Compound, Symmetry, System, Theory, Remark, Result
As1 Ca2 Cd1 P1 Zn1, Pm, -, MACE-MPA-0 (machine-learned potential), -, volume 24 Å³ per atom
Au3 Ge2 Sn2, C2/m, "(110) slab, film 11.3 angstroms in thickness", r2SCAN meta-GGA, -, mean distance to the nearest neighbour 2.635 Å; distance between the film's outermost nuclei 9.720 Å; shortest distance between two atoms 2.506 Å
Ag1 S1 Se1 Y1, Cmm2, "neutral antisite S on the Se sublattice (S_Se), 32-atom cell, chemical potentials of the pure elements", optB88-vdW, doubtful: it includes the strain energy of another functional's geometry, defect formation energy -0.5 eV
La2Rh2In, P4/mbm, "(100) surface, 7.6 Å film", HSE12, -, density of states within about 0.2 eV of the Fermi level 0.318 states/eV per atom
Cd2 Hg1 Se1 Te2, Cm, "(010) slab, film 6.8 angstroms in thickness", DFT (PBEsol), -, ionization potential 5.2 eV
K2NaNbSe4, I-42m, "(100) surface, 8.0 Å film", HSE06 hybrid DFT, "doubtful: the cells may differ in a second way, such as a distortion that only some of them made, so their differences needn't come from the stated change", calculated smallest direct gap 2.627 eV
Sc5Ir3, P63/mcm, -, DFT-LDA, -, density of states within about 0.4 eV of the Fermi level 0.805 states/eV per atom
S10 Sn2 Ti2 Zr1, C2/m, "ultrathin sheet, 2L", SOGGA, -, hole mass (harmonic mean over directions) 0.335 m_e